DFT results

With DFT-r2SCAN, we obtain for GdOs2Al2B (space group P4/mmm) an electron occupation of the 3p subshell per aluminum atom of 2.1, an occupied Al 3p band center relative to the Fermi level of -3.34 eV, an electron occupation of the 2p subshell per boron atom of 2.4 and an occupied B 2p band center relative to the Fermi level of -4.36 eV.
Calculations on Mn4PdS8 (space group C2/m) with DFT-r2SCAN yield a nearest-neighbour bond length d(Mn–S) of 2.31 Å and a nearest-neighbour bond length d(Pd–S) of 2.47 Å.
Calculations on Mn2Ge (space group Pnma) with DFT-r2SCAN yield a volume per atom of 15 Å3/atom.
With DFT-r2SCAN, we obtain for Ba1 Cr1 N4 Th1 (space group P2_1/m, #11) a volume per atom of 17 Å3/atom.